DFT results

compound, symmetry, functional, ΔEf [eV per atom]
Nb₉Mn₄Ge, I4/mcm, r2SCAN meta-GGA, -0.13
ZrPdSb, Pnma, r2SCAN meta-GGA, -0.80